DFT results

Q: What does r2SCAN with a full core hole give for an O atom (of a hydroxyl; neighbours Zn at 1.96 Å (which has 5 O), Zn at 2.11 Å (5 O), In at 2.26 Å (5 O); H at 0.974 Å; 0.97 Å from the defect) at interstitial H (charge +1; as a hydroxyl; nearest metals Zn at 2.3 Å, Zn at 2.4 Å, In at 2.5 Å, Ga at 2.7 Å and Ga at 3.4 Å) in InGaZnO4 in a low-density amorphous state at 5.53 g/cm³ (broadened by 1 eV, energy scale aligned to the experimental peak of ZnO) (remark: not checked against measurements; a learned potential made the glass)?
A: The peak cross-section of the O K-edge absorption (1st of 2 peaks) is 1.83 Mb and the peak cross-section of the O K-edge absorption (2nd of 2 peaks) is 0.89 Mb.

Task: estimate the LAK with a full core hole on r2SCAN geometries result for an O atom (neighbours Zn at 2.08 Å (which has 4 O), In at 2.15 Å (6 O), In at 2.18 Å (6 O), In at 2.23 Å (6 O); 2.7 Å from the defect) at an O vacancy (charge +2; the missing O was bonded to 1 Ga and 3 Zn; nearest metals Zn at 2.4 Å, Zn at 2.5 Å, Zn at 2.6 Å, Ga at 2.7 Å and In at 3.1 Å) in a-InGaZnO (In:Ga:Zn = 3:2:1) (broadened by 1 eV, energy scale aligned to the experimental peak of ZnO) (remark: not checked against measurements; a learned potential made the glass).
Answer: peak cross-section of the O K-edge absorption (1st of 3 peaks) 1.12 Mb, peak cross-section of the O K-edge absorption (2nd of 3 peaks) 0.65 Mb and peak cross-section of the O K-edge absorption (3rd of 3 peaks) 0.64 Mb

Task: estimate the r2SCAN with a full core hole result for an O atom (neighbours Ga at 1.83 Å (which has 4 O), Ga at 1.89 Å (5 O), Ga at 2.01 Å (6 O)) in amorphous Ga2O3 (a-Ga2O3) (pristine, quenched model 6, 1 eV broadening, energies calibrated against the measured ZnO peak) (remark: not checked against measurements; a learned potential made the glass).
Answer: peak cross-section of the O K-edge absorption (1st of 2 peaks) 1.20 Mb and peak cross-section of the O K-edge absorption (2nd of 2 peaks) 0.89 Mb

Task: estimate the r2SCAN with half a core hole result for an O atom (neighbours Ga at 1.84 Å (which has 4 O), Ga at 1.89 Å (4 O), Ga at 1.90 Å (4 O)) in a-InGaZnO (In:Ga:Zn = 1:4:1) (pristine, quenched model 8, 1 eV broadening, energies calibrated against the measured ZnO peak) (remark: not checked against measurements; a learned potential made the glass).
Answer: peak cross-section of the O K-edge absorption (1st of 3 peaks) 1.32 Mb, peak cross-section of the O K-edge absorption (2nd of 3 peaks) 1.21 Mb and peak cross-section of the O K-edge absorption (3rd of 3 peaks) 0.40 Mb

Q: What does r2SCAN with half a core hole give for an O atom (neighbours Ga at 1.81 Å (which has 4 O), Ga at 1.82 Å (4 O)) in amorphous oxide of In and Ga in the atomic ratio 1:5 (pristine, quenched model 8, 1 eV broadening, energies calibrated against the measured ZnO peak) (remark: not checked against measurements; a learned potential made the glass)?
A: The peak cross-section of the O K-edge absorption (1st of 4 peaks) is 1.07 Mb, the peak cross-section of the O K-edge absorption (2nd of 4 peaks) is 0.87 Mb, the peak cross-section of the O K-edge absorption (3rd of 4 peaks) is 0.68 Mb and the peak cross-section of the O K-edge absorption (4th of 4 peaks) is 0.61 Mb.

Q: What does r2SCAN with half a core hole give for an O atom (neighbours Zn at 1.88 Å (which has 5 O), Zn at 1.90 Å (4 O), In at 2.05 Å (5 O)) in amorphous oxide of In and Zn in the atomic ratio 2:1 (pristine, quenched model 8, 1 eV broadening, energies calibrated against the measured ZnO peak) (remark: not checked against measurements; a learned potential made the glass)?
A: The peak cross-section of the O K-edge absorption (1st of 5 peaks) is 0.65 Mb, the peak cross-section of the O K-edge absorption (2nd of 5 peaks) is 1.00 Mb, the peak cross-section of the O K-edge absorption (3rd of 5 peaks) is 0.79 Mb, the peak cross-section of the O K-edge absorption (4th of 5 peaks) is 0.46 Mb and the peak cross-section of the O K-edge absorption (5th of 5 peaks) is 0.45 Mb.

Q: What does r2SCAN with a full core hole give for an O atom (neighbours Ga at 1.82 Å (which has 4 O), Zn at 1.95 Å (4 O), Zn at 1.96 Å (4 O)) in amorphous oxide of Ga and Zn in the atomic ratio 1:2 (pristine, quenched model 5, 1 eV broadening, energies calibrated against the measured ZnO peak) (remark: not checked against measurements; a learned potential made the glass)?
A: The peak cross-section of the O K-edge absorption (1st of 2 peaks) is 1.20 Mb and the peak cross-section of the O K-edge absorption (2nd of 2 peaks) is 0.51 Mb.

Q: What does LAK with a full core hole on r2SCAN geometries give for an O atom (neighbours Ga at 1.85 Å (which has 5 O), Ga at 1.86 Å (4 O), Zn at 2.05 Å (5 O)) in amorphous Ga-Zn oxide (Ga:Zn = 2:1) (defect-free, quenched sample 3, 1 eV broadening, energy scale calibrated to ZnO's measured peak) (remark: not checked against measurements; a learned potential made the glass)?
A: The peak cross-section of the O K-edge absorption (1st of 3 peaks) is 0.99 Mb, the peak cross-section of the O K-edge absorption (2nd of 3 peaks) is 0.95 Mb and the peak cross-section of the O K-edge absorption (3rd of 3 peaks) is 0.36 Mb.

Task: estimate the LAK with a full core hole on r2SCAN geometries result for an O atom (neighbours Zn at 1.89 Å (which has 4 O), Zn at 1.97 Å (4 O), In at 2.35 Å (6 O), In at 2.40 Å (6 O)) in amorphous In-Ga-Zn oxide (In:Ga:Zn = 3:1:2) (defect-free, quenched sample 7, 1 eV broadening, energy scale calibrated to ZnO's measured peak) (remark: not checked against measurements; a learned potential made the glass).
Answer: peak cross-section of the O K-edge absorption (1st of 2 peaks) 0.82 Mb and peak cross-section of the O K-edge absorption (2nd of 2 peaks) 0.87 Mb

Q: What does r2SCAN with a full core hole give for an O atom (neighbours Ga at 1.80 Å (which has 4 O), Ga at 1.92 Å (4 O), In at 2.22 Å (6 O); 3.12 Å from the defect) at an O vacancy (charge 0; the missing O was bonded to 3 Ga; nearest metals Ga at 1.5 Å, Ga at 1.6 Å, Ga at 2.6 Å, In at 3.1 Å and Ga at 3.4 Å) in amorphous In-Ga oxide (In:Ga = 1:2) (1 eV broadening, energy scale calibrated to ZnO's measured peak) (remark: not checked against measurements; a learned potential made the glass)?
A: The peak cross-section of the O K-edge absorption (1st of 4 peaks) is 1.22 Mb, the peak cross-section of the O K-edge absorption (2nd of 4 peaks) is 0.70 Mb, the peak cross-section of the O K-edge absorption (3rd of 4 peaks) is 0.85 Mb and the peak cross-section of the O K-edge absorption (4th of 4 peaks) is 0.46 Mb.